Formula	Case	Theory	Remark	Segregation energy from a substitutional site in bulk CuAl2 (negative if bound) (most stable site) [eV]
Mn-for-Al substitution at the coincidence-site-lattice interface of θ-CuAl2(001) (Al-terminated) and α-quartz SiO2(0001) (O-terminated)	Γ = 1/1.08 atoms/nm², 3:5 interface supercell, twisted by 15°, SiO2 lattice strained 3.5% and -0.4%	RPBE	not checked against measurements; an idealized interface, with no sites tried inside the SiO2; the partner has distorted	-0.12